{"compound": "Y₄TeS₅", "space_group": "C2, monoclinic", "system": "Br-for-S substitution (Br_S)", "method": "a hydrogen-like model (on r2SCAN+rVV10's band mass)", "remark": "a hydrogen-like estimate", "bromine donor binding energy below the conduction band edge with the HSE06 hybrid functional [eV]": 0.05, "deepest defect transition level measured from the nearer of the VBM and CBM (HSE06) [eV]": 0.05}